Calculated properties

Task: estimate the r2SCAN result for a (110) slab of rock-salt SnSe (14.9 Å thick film) (remark: doubtful: it includes the strain energy of another functional's geometry).
Answer: surface energy 0.35 J/m2

Task: estimate the SevenNet-l3i5+D3(BJ) (machine-learned potential) result for a neutral V$_{\mathrm{S}}$ center (5-fold site) in BaTiS$_3$ in Pm, monoclinic (30-atom supercell, elemental reference states) (remark: doubtful).
Answer: formation energy 0.80 eV

Q: What does PBE give for Y$_2$AlN$_3$ in Immm, orthorhombic?
A: The lattice constant a is 3.266 Å, the lattice constant b is 4.837 Å, the lattice constant c is 9.797 Å, the density is 5.295 g/cm³, the mean distance to the nearest neighbour is 2.243 Å and the mean distance from Y to its 6 nearest neighbours is 2.392 Å.

Task: estimate the HSE06@PBE result for InSbSTe$_2$ in R3m, rhombohedral.
Answer: computed band gap 0.46 eV

Q: What does PBEsol give for a (100) slab of Ag$_2$CuSn in Pmmn, orthorhombic (4.7 Å thick film) (remark: doubtful: it includes the strain energy of another functional's geometry)?
A: The surface energy is 0.90 J/m2.

Q: What does LDA give for A15 Nb3Al in Pm-3n?
A: The density of states within about 0.4 eV of the Fermi level is 1.313 states/eV per atom.

Task: estimate the r2SCAN result for WSiC$_2$ in P6$_3$mc, hexagonal.
Answer: density of states within about 0.2 eV of the Fermi level 0.446 states/eV per atom

Q: What does PBEsol give for a (100) slab of Zr$_2$Si in I4/mcm, tetragonal (13.1 Å thick film)?
A: The work function is 2.93 eV.